Formula & Space group & Case & Method & Remark & Result \\
\hline
intermetallic Mg$_{5}$Pd & P4/mmm & neutral Pd vacancy (V$_{Pd}$), Pd-rich environment, 24 atoms per supercell & HSE06 & doubtful: it includes the strain energy of another functional's geometry & E$_{f}$ 2.04 eV \\
M-NbGdO$_{4}$ & - & Cu replacing Nb (Cu$_{Nb}$), substituted fraction x = 1/4 & HISS & - & calculated electronic gap between occupied and empty levels 2.332 eV; net spin magnetization integrated over the cell 26 μ_B; largest on-site spin moment 6.937 μ_B \\
Nb2WMo6 & C2/m & (100) surface, 18.2 Å film & HSEsol & - & electronic DOS in a window of about ±0.2 eV centered on the Fermi energy 0.543 states/eV per atom \\
intermetallic PdCuAl$_{2}$ & Fm-3m & - & LDA & - & electronic DOS in a window of about ±0.2 eV centered on the Fermi energy 0.207 states/eV per atom; average band velocity magnitude at E$_{F}$ 11.92 10⁵ m/s \\
intermetallic MnCoGa$_{2}$ & P4/mmm & Ni replacing Co (Ni$_{Co}$), substituted fraction x = 1/8 & r2SCAN & doubtful & unit-cell edge length a 2.796 Å; length of lattice vector c 6.558 Å; avg. dopant–NN distance (12 neighbors) 2.582 Å; change in average atomic volume 0.215 % \\
intermetallic CaLa$_{2}$Ru & C2/m & - & HSE12 & - & calculated electronic band gap 0.00 eV \\
MnCa$_{2}$SbO$_{6}$ & C2/m & neutral Ca antisite on the Sb site (Ca$_{Sb}$), 40 atoms per supercell, pure elements as reference & PBEsol & not the ground state & E$_{f}$ -2.53 eV \\
Sc6Te3SeS2 & C2/m & (010) surface, 11.6 Å film & PBEsol & - & work function 3.22 eV \\
intermetallic Ta$_{2}$RuCo$_{2}$Ni$_{3}$ & Amm2 & - & N12 & doubtful & formation enthalpy -0.30 eV per atom \\
intermetallic Cu$_{3}$Sn & P6$_{3}$/mmc & As replacing Cu (As$_{Cu}$), substituted fraction x = 1/18 & rev-vdW-DF2 & - & electronic DOS in a window of about ±0.4 eV centered on the Fermi energy 0.286 states/eV per atom \\
Zr3Pt2AuAl3 & P-62m & - & r²SCAN+SOC & - & formation enthalpy -0.99 eV per atom \\
Ga7AlAs8 & Fmm2 & - & r²SCAN+rVV10 & - & calculated widest band gap in the vicinity of the Fermi level 1.223 eV; calculated electronic gap between occupied and empty levels 1.223 eV \\
intermetallic Ti$_{2}$NbSn & Ama2 & (110)-oriented surface, film 8.5 angstroms in thickness & HSE06 & doubtful: it includes the strain energy of another functional's geometry & surface formation energy 1.81 J/m² \\
ordered Rb$_{2}$S$_{0.5}$Se$_{0.5}$ & R-3m & (11-20)-oriented surface, film 11.0 angstroms in thickness & PBEsol & - & surface formation energy 0.23 J/m² \\
intermetallic YGa$_{3}$Al$_{2}$ & P-3m1 & - & PBEsol & - & electronic DOS in a window of about ±0.2 eV centered on the Fermi energy 0.206 states/eV per atom \\
Hf$_{2}$ZrN (hafnium zirconium nitride) & Cmmm & (100)-oriented surface, film 9.6 angstroms in thickness & r2SCAN & - & mean NN distance 2.227 Å; extent of the slab's atomic coordinates along the surface normal 7.594 Å; shortest interatomic contact 2.178 Å \\
intermetallic Ti$_{5}$NiGa$_{4}$ & P4/mmm & (110)-oriented surface, film 7.8 angstroms in thickness & r2SCAN & - & mean NN distance 2.679 Å; extent of the slab's atomic coordinates along the surface normal 6.040 Å; shortest interatomic contact 2.469 Å \\
ZnBe$_{3}$TeS$_{3}$ & R3m & - & r2SCAN & - & volume 17.6 A^3/atom \\
Au$_{5}$Ba$_{2}$SbAs$_{2}$ & P-4m2 & - & PET-OMat-S (machine-learned potential) & doubtful: the cell and its end members may not have kept one structure & energy of mixing ΔE$_{mix}$ (reference states: Ba$_{2}$Au$_{5}$As$_{3}$ and Ba$_{2}$Au$_{5}$Sb$_{3}$, both in space group P-4m2) 13.54 meV per atom \\
Mg5Au6Ga & C2/m & - & MGGAC & doubtful & electronic DOS in a window of about ±0.4 eV centered on the Fermi energy 0.313 states/eV per atom \\
CrNiP & P-62m & neutral P vacancy (3-fold site), 27-atom cell & r2SCAN & - & electronic DOS in a window of about ±0.4 eV centered on the Fermi energy 0.528 states/eV per atom; spin polarization ratio near the Fermi energy 25.53 %; net spin magnetization integrated over the cell 29.5 μ_B; largest on-site spin moment 3.234 μ_B \\
Bi$_{3}$In$_{4}$SbO$_{8}$ & R-3m & - & SevenNet-0 (machine-learned potential) & - & θ$_{D}$ from the mean sound velocity 222.2 K \\
intermetallic CoAg & P3m1 & (11-20)-oriented surface, film 6.7 angstroms in thickness & HSE06 & doubtful: the cells may be in different spin or electronic states, so their differences needn't come from the stated change & electronic DOS in a window of about ±0.2 eV centered on the Fermi energy 0.233 states/eV per atom; spin polarization ratio near the Fermi energy -5.58 %; largest on-site spin moment 2.207 μ_B \\
BaSrVO$_{4}$ (barium strontium vanadium oxide) & Cmcm & - & PBEsol & - & total magnetic moment per atom 0.11 μB/atom \\